DFT results

stannite Cu2ZnGeS4
functional: M05-2X
calculated E_gap: 4.46 eV
experiment: band gap = 2.25 eV (stannite, 300 K, direct)

F1 Li2 Rb1 Te1 [P4/mmm, #123]
functional: DD-r2SCANH
calculated E_gap: 3.13 eV

β-cristobalite SiO2 [I-42d, #122], biaxial ε∥ = +4.5%, (110) plane
functional: evGW@r2SCAN
calculated E_gap: 9.69 eV
experiment: unstrained SiO2 (phase not stated): band gap = 9.0 eV (300 K)

Ge1 Si3 [P-6m2, #187]
functional: r2SCAN+rVV10
calculated E_gap: 0.51 eV